Computed values

Calculations on Zn substituting for In (3-fold site) in Ba3In5 [P63/mmc] (1 in 20) with PBEsol yield a D(E) averaged from about 0.4 eV below to about 0.4 eV above EF of 0.557 states/eV per atom. With r²SCAN, we obtain for a neutral interstitial hydrogen atom in Pd4Ag2Cu3 [C2/m] (36-atom cell) a D(E) averaged from about 0.4 eV below to about 0.4 eV above EF of 0.423 states/eV per atom.